Computed values

Crystal, Space group, Case, Functional, Calculated width of the largest electronic gap close to EF [eV], Calculated gap between the highest occupied and lowest unoccupied levels [eV]
TiTcPtAl, F-43m, "Ge substituting for Al, 12.5% Ge", HSE06 hybrid DFT, 0.596, 0.000
Pb₅S₂SeTe₂, Imm2, -, TASK, 1.361, 1.361